First-principles data

Formula  Space group  Case  Method  Remark  Result
TiSi2  No. 63  Ir on the Si site, the lowest of the inequivalent sites  RPBE on r2SCAN geometries  not checked against measurements  solution energy of Ir relative to bulk Ir and bulk Si -0.60 eV
WSi2  No. 139  Ca on the Si site  RPBE on r2SCAN geometries  not checked against measurements; may not be converged with the cell's size  solution energy of Ca relative to bulk Ca and bulk Si 3.77 eV
amorphous Si4O5N2 with one added Ir atom  -  charge +1, Fermi level at mid-gap, mean over cells' lowest sites  DD-PBE0 on r2SCAN geometries  not checked against measurements; a learned potential made the glass  insertion energy relative to an isolated Ir atom -2.91 eV
MoN  Pnma  interstitial F, most stable site, F next to 3 Mo and 4 N, host N displaced off the lattice sites, F taken from HF with release of H2  PBEsol on rescaled r2SCAN geometries  not checked against measurements; the defect's cell may have distorted, which slightly raises its energy  dissolution energy neglecting zero-point vibrations 5.10 eV; energy of dissolution (r2SCAN ZPVE included) 5.07 eV
Ti2AlN  No. 194  Ca on the Al site  RPBE on r2SCAN geometries  not checked against measurements  solution energy of Ca relative to bulk Ca and bulk Al 2.88 eV
ZrB2  P6/mmm  interstitial Ir  optB86b-vdW on r2SCAN geometries  not checked against measurements; may not be converged with the cell's size; it pushes an atom of B off its site  dissolution energy of Ir, referenced to bulk Ir 7.72 eV
added iridium atom in sp²-hybridized amorphous BN  -  charge -1, Fermi level at mid-gap, mean over cells' lowest sites  r2SCAN+rVV10 on r2SCAN geometries  not checked against measurements; the glass is a bond-switching model; the glass settled further in some cells  E_sol (ref. bulk Ir) 2.30 eV; insertion energy relative to an isolated Ir atom -5.28 eV
an extra Co atom in amorphous Na2Si2O5  -  charge +2, Fermi level at mid-gap, mean over cells' lowest sites  DD-PBE0 on r2SCAN geometries  not checked against measurements; a learned potential made the glass  insertion energy relative to an isolated Co atom -4.18 eV
amorphous MgAl2O4 with one added Ni atom  -  charge +1, Fermi level at mid-gap, mean over cells' lowest sites  r²SCAN  not checked against measurements; a learned potential made the glass  E_sol (ref. bulk Ni) 1.60 eV; insertion energy relative to an isolated Ni atom -2.99 eV
MoC  No. 187  Bi on the Mo site  optB86b-vdW on r2SCAN geometries  not checked against measurements  solution energy of Bi relative to bulk Bi and bulk Mo 7.57 eV
Os  No. 194  Cd on a lattice site  PBEsol on r2SCAN geometries  not checked against measurements  dissolution energy of Cd, referenced to bulk Cd 2.58 eV
Mo3Si  No. 223  Os on the Si site  RPBE on r2SCAN geometries  not checked against measurements  solution energy of Os relative to bulk Os and bulk Si 1.69 eV
amorphous Ge2As3Se5 with one added Ru atom  -  charge +2, Fermi level at mid-gap, mean over cells' lowest sites  r2SCAN+rVV10 on r2SCAN geometries  not checked against measurements; a learned potential made the glass; the guest binds to a flaw of the glass in some cells; the glass settled further in some cells  E_sol (ref. bulk Ru) 1.16 eV; insertion energy relative to an isolated Ru atom -5.51 eV
an extra Mn atom in hydrogenated amorphous silicon nitride (SiN:H) with 20% H  -  charge 0, mean over cells' lowest sites  DD-PBE0 on r2SCAN geometries  not checked against measurements; the glass is a bond-switching model; the guest binds to a flaw of the glass in some cells  insertion energy relative to an isolated Mn atom -2.24 eV
Cu  No. 225  Os on a lattice site  optB86b-vdW on r2SCAN geometries  not checked against measurements  dissolution energy of Os, referenced to bulk Os 1.54 eV
HfB2  No. 191  vanadium interstitial defect  r²SCAN  not checked against measurements; may not be converged with the cell's size; it pushes an atom of B off its site  dissolution energy of V, referenced to bulk V 10.99 eV